Crystal & Space group & Method & Remark & Result & experiment \\
\hline
RuCoZnGe & F-43m & MACE-MPA-0 (machine-learned potential) & - & shear modulus (Hill average) 66.08 GPa; Young's modulus (Hill average) 177.7 GPa; elastic constant C11 268.8 GPa; elastic constant C12 150.9 GPa; elastic constant C44 71.32 GPa; Poisson's ratio (Hill average) 0.344 & - \\
AlGa$_{7}$C$_{2}$O$_{8}$ & #1 & MACE-MPA-0 (machine-learned potential) & - & shear modulus (Hill average) 41.72 GPa; Young's modulus (Hill average) 106.8 GPa; highest zone-centre vibration of the computed cell 715.3 cm⁻¹; energy of mixing from Al4CO4 and Ga4CO4 in the Cmc21 structure 1.737 meV/atom; Poisson's ratio (Hill average) 0.280; longitudinal speed of sound in a polycrystal 5.543 km/s & - \\
Li2TaNbO6 & R3 & DFT (PBE) & - & shear modulus (Hill average) 70.18 GPa; Young's modulus (Hill average) 174.4 GPa; energy of mixing from LiNbO3 and LiTaO3 in the R3c structure 2.444 meV/atom; Poisson's ratio (Hill average) 0.243; longitudinal speed of sound in a polycrystal 5.928 km/s; transverse speed of sound in a polycrystal 3.455 km/s & - \\
Pt$_{2}$Pd$_{3}$ & #71 & EAM (force field) & - & shear modulus (Hill average) 64.01 GPa; Young's modulus (Hill average) 177.5 GPa & - \\
Ga$_{2}$TeSe & #186 & PET-MAD-S 1.6+D3(BJ) (machine-learned potential) & - & shear modulus (Hill average) 18.23 GPa; Young's modulus (Hill average) 45.17 GPa; elastic constant C11 84.42 GPa; elastic constant C12 21.39 GPa; elastic constant C13 9.91 GPa; elastic constant C33 35.15 GPa & - \\
CoPt$_{2}$Ni$_{2}$ & #44 & EAM (force field) & - & shear modulus (Hill average) 54.78 GPa; Young's modulus (Hill average) 150.4 GPa; Poisson's ratio (Hill average) 0.373; longitudinal speed of sound in a polycrystal 4.222 km/s; transverse speed of sound in a polycrystal 1.900 km/s; elastic Debye temperature 275.6 K & - \\
Ba3Mg2ZnB3O9F3 & R3 & SevenNet-l3i5 (machine-learned potential) & - & shear modulus (Hill average) 30.22 GPa; Young's modulus (Hill average) 80.47 GPa; highest zone-centre vibration of the computed cell 1254 cm⁻¹; energy of mixing from BaZnBO3F and BaMgBO3F in the P-6 structure -1.873 meV/atom; Poisson's ratio (Hill average) 0.331; longitudinal speed of sound in a polycrystal 5.301 km/s & - \\
ZnCdGa$_{4}$O$_{8}$ & #216 & GFN1-xTB (tight binding) & - & shear modulus (Hill average) 30.27 GPa; Young's modulus (Hill average) 81.35 GPa; highest zone-centre vibration of the computed cell 530.4 cm⁻¹; energy of mixing from CdGa2O4 and ZnGa2O4 in the Fd-3m structure -22.86 meV/atom; Poisson's ratio (Hill average) 0.344; longitudinal speed of sound in a polycrystal 4.668 km/s & - \\
perovskite MgGeO3 & Pnma & SevenNet-0 (machine-learned potential) & - & shear modulus (Hill average) 100.5 GPa; Young's modulus (Hill average) 255.4 GPa; Poisson's ratio (Hill average) 0.271; longitudinal speed of sound in a polycrystal 7.973 km/s; transverse speed of sound in a polycrystal 4.470 km/s; elastic Debye temperature 697.7 K & MgGeO3 (ilmenite structure, R-3): longitudinal speed of sound = 7.97 km/s (polycrystal), transverse speed of sound = 4.21 km/s (polycrystal) \\
B$_{8}$N$_{4}$As$_{3}$P & #160 & SevenNet-0 (machine-learned potential) & doubtful: it relaxed to a cell whose proportions differ from the given one's by over 8% & shear modulus (Hill average) 97.05 GPa; Young's modulus (Hill average) 259.7 GPa; elastic constant C11 433.9 GPa; elastic constant C12 290.3 GPa; elastic constant C13 119.2 GPa; elastic constant C33 492.9 GPa & - \\
ZrWTe$_{8}$ & #89 & PET-OMat-S (machine-learned potential) & - & shear modulus (Hill average) 16.72 GPa; Young's modulus (Hill average) 41.02 GPa; elastic constant C11 60.72 GPa; elastic constant C12 13.28 GPa; elastic constant C13 3.67 GPa; elastic constant C33 62.78 GPa & - \\
Ti$_{2}$TaNbCo$_{12}$ & #139 & SevenNet-0 (machine-learned potential) & - & shear modulus (Hill average) 58.63 GPa; Young's modulus (Hill average) 159.8 GPa; highest zone-centre vibration of the computed cell 259.7 cm⁻¹; energy of mixing from TiTaCo6 and TiNbCo6 in the P4/mmm structure -0.583 meV/atom & - \\
In3GaAs2P2 & Amm2 & MACE-MPA-0+D3(BJ) (machine-learned potential) & - & shear modulus (Hill average) 25.76 GPa; Young's modulus (Hill average) 68.40 GPa; energy of mixing from In3GaP4 and In3GaAs4 in the Amm2 structure -4.894 meV/atom; Poisson's ratio (Hill average) 0.328; Vickers hardness (empirical estimate) 3.890 GPa; longitudinal speed of sound in a polycrystal 4.468 km/s & - \\
Ge3Si3N8 & R-3m & PET-OMat-S (machine-learned potential) & - & shear modulus (Hill average) 199.6 GPa; Young's modulus (Hill average) 473.4 GPa; elastic constant C11 560.9 GPa; elastic constant C12 120.8 GPa; elastic constant C13 73.70 GPa; elastic constant C33 602.7 GPa & - \\
Mo$_{4}$S$_{7}$Se & #156 & GFN1-xTB (tight binding) & doubtful: it relaxed to a cell whose proportions differ from the given one's by over 8% & shear modulus (Hill average) 23.73 GPa; Young's modulus (Hill average) 61.77 GPa; elastic constant C11 145.7 GPa; elastic constant C12 41.74 GPa & - \\
Nb$_{3}$Mo$_{4}$ & #12 & MACE-MPA-0 (machine-learned potential) & - & shear modulus (Hill average) 85.11 GPa; Young's modulus (Hill average) 230.4 GPa; Poisson's ratio (Hill average) 0.354; longitudinal speed of sound in a polycrystal 6.307 km/s; transverse speed of sound in a polycrystal 3.000 km/s; elastic Debye temperature 393.7 K & - \\